First-principles data

Formula, Case, Theory, Remark, Result
P at the Σ5 (310)[001] symmetric tilt grain boundary in fcc Cu, one solute atom per 0.81 nm², RPBE, only its sign in r2SCAN was checked against measurements, "Rice-Wang ΔW_sep per solute, most favorable free-surface site on either side of the fracture (< 0 embrittling) -0.70 eV"
Cu impurity at the Σ9 (114)[1-10] symmetric tilt grain boundary in body-centered cubic Mo, 1 solute atom per 0.84 nm², RPBE, only its sign in r2SCAN was checked against measurements, "Rice-Wang change in work of separation per solute atom, solute left in its as-cleaved position (negative if embrittling) -0.63 eV"